Calculated properties

- Ni12Be5AlSi6 [P3], (01-12) surface, no spin: DFT-r2SCAN surface energy σ 2.19 J m⁻²
- Ta₂Mn₃Al [R-3m, no. 166], (11-20) facet: DFT-r2SCAN surface energy σ 2.52 J m⁻²
- Cs₃Eu₂Cl₉ [P-3m1, no. 164], (0001) facet: r2SCAN+rVV10 surface energy σ 0.14 J m⁻²
- LiMgH₃ [R3c, no. 161], (11-23) facet: DFT-r2SCAN surface energy σ 0.64 J m⁻²
- Hf₃TaGaSi [C2, no. 5], (111) facet: DFT-r2SCAN surface energy σ 2.30 J m⁻²
- Ti₄Mn₂N [Fd-3m, no. 227], (111) facet: DFT-r2SCAN surface energy σ 1.85 J m⁻²
- WOs [Pmma, no. 51], (001) facet: DFT-r2SCAN surface energy σ 2.62 J m⁻²
- FeSi₂P₃ [Imm2, no. 44], (010) facet: DFT-PBEsol surface energy σ 0.66 J m⁻²